First-principles data

compound & system & theory & remark & effective barrier for the overall process, ZPE not included [eV] & ΔZPE‡ [eV] & frequency prefactor evaluated at 300 °C [s⁻¹] \\
\hline
outward transport of nitrogen atoms at the ZrSi2 (021) facet terminated by silicon & axes c < a < b, the most weakly bound atom of an adsorbed layer of 9.8 N atoms/nm² (6 per cell), with the others left on the surface, from its most stable site 2.58 to 5.16 Å deep to that up to 2.58 Å deep & rev-vdW-DF2 & not checked against measurements; the layer reconstructs the surface, and other reconstructions may be lower & 0.53 & -0.03 & 8.7e+12 \\